Computed values

beta-Ga2O3 (C2/m), Li substituting for Ga next to C substituting for O (Li_Ga–C_O), charge +1, spin 1/2, on the Ga site with 6 O at a mean 2.00 Å and the O site with 4 Ga at a mean 2.01 Å, about Cs symmetry, nucleus: Ga with 3 O at 1.83 to 1.84 Å and 1 C at 2.01 Å, 2.01 Å from the atom with the most spin; PBEsol on HSE06 geometries (remark: this charge is never the stable one); nuclear quadrupole coupling constant (NQCC) of gallium-69: -21.8 MHz; local spin population from Voronoi analysis: 0.044 electrons
GaN, Be substituting for Ga next to Al substituting for Ga (Be_Ga–Al_Ga), charge 0, spin 1/2, about Cs symmetry, nucleus: Ga with 4 N at 1.94 to 1.95 Å, 4.36 Å from the atom with the most spin, mean of 2 alike; DD-PBE0 on HSE06 geometries; nuclear quadrupole coupling constant (NQCC) of gallium-69: 2.11 MHz; local spin population from Voronoi analysis: 0.001 electrons
InGaZnO4 (P2/m), Sn substituting for Ga next to Li substituting for Zn (Sn_Ga–Li_Zn), Ga and Zn ordered in rows, charge +1, spin 1/2, about C1 symmetry, nucleus: Ga with 5 O at 1.85 to 2.12 Å, 1.97 Å from the atom with the most spin; r²SCAN on HSE06 geometries; nuclear quadrupole coupling constant (NQCC) of gallium-69: 18.4 MHz; local spin population from Voronoi analysis: -0.009 electrons
low quartz (SiO2), K interstitial defect next to Ga substituting for Si (K_i–Ga_Si), charge +1, spin 1/2, about C1 symmetry, nucleus: Ga with 4 O at 1.75 to 1.93 Å, part of the defect, 1.93 Å from the atom with the most spin; hybrid DFT (HSE06) (remark: HSE06, which gave the structure, may spread the hole too far); nuclear quadrupole coupling constant (NQCC) of gallium-69: 52.9 MHz; EFG asymmetry parameter η: 0.72; local spin population from Voronoi analysis: -0.011 electrons; N_s↑ − N_s↓ in the atom's PAW sphere: -0.005 electrons; p-orbital spin population in the atom's PAW sphere: -0.011 electrons